Computed values

Within r²SCAN, As3Ir4 [Pnma, no. 62] is found to have a crystal density of 14.74 g cm⁻³, a formation energy ΔEcp relative to the most competing phases of 277 meV/atom, an E_coh of 5.38 eV atom⁻¹ and an electronic density of states at the Fermi level N(EF) of 0.44 per eV per atom. CuHfO5V [P-3m1, no. 164] was studied in r²SCAN, where its enthalpy of formation equals -2.40 eV atom⁻¹. As4BaCo2Nb2 [Amm2, no. 38] was studied in r²SCAN (remark: the magnetic order is undecided), where its max. atomic moment equals 1.30 Bohr magnetons, its μ_0M_s equals 0.00 T, its abs((N_↑ − N_↓)/(N_↑ + N_↓)) at EF equals 0.00 % and its energy of the lowest non-ferromagnetic order relative to the ferromagnetic state equals -1 meV per magnetic atom. Within HSE06+D3, F7FeRe [C2/c, no. 15] is found to have a magnetic moment per atom of 0.00 Bohr magnetons per atom. CuO3Ta [P-1, no. 2] was studied in r²SCAN, where its mean atomic volume equals 15.0 Å^3/atom. In experiments on NiO5Te2 (Pnma), the density is 5.71 g/cm³ (single crystal). Within r²SCAN+U, NiO5Te2 [Pnma, no. 62] is found to have a crystal density of 5.68 g cm⁻³ and a formation energy ΔEcp relative to the most competing phases of 8 meV/atom. As2CuO2Y3 [R3m, no. 160] was studied in r²SCAN+rVV10, where its crystal density equals 5.81 g cm⁻³, its formation energy ΔEcp relative to the most competing phases equals 108 meV/atom and its E_coh equals 5.92 eV atom⁻¹. In the lab, Ca2SiO4 (phase not stated) shows a Young's modulus of 140 GPa. Ca2SiO4 [Cm] was studied in r²SCAN, where its shear modulus equals 42 GPa and its tensile modulus equals 111 GPa. Experiment gives BaCl2 (Pnma) a formation enthalpy of -860.1 kJ/mol, or -2.971 eV/atom (298.15 K). BaCl2 [P4_2/mnm, no. 136] was studied in r²SCAN+rVV10, where its enthalpy of formation equals -2.87 eV atom⁻¹. Within r²SCAN, O2Pd [Pbcn, no. 60] (non-spin-polarized) is found to have a calculated Eg (direct) of 0.50 eV. Within r²SCAN, FeGeSn2 [P-3m1, no. 164] (remark: the magnetic order is undecided) is found to have a max. atomic moment of 2.29 Bohr magnetons, a μ_0M_s of 0.00 T, an abs((N_↑ − N_↓)/(N_↑ + N_↓)) at EF of 0.00 % and an energy of the lowest non-ferromagnetic order relative to the ferromagnetic state of -13 meV per magnetic atom. MoBe4C3 [P63/mmc] was studied in r²SCAN, where its enthalpy of formation equals -0.26 eV atom⁻¹.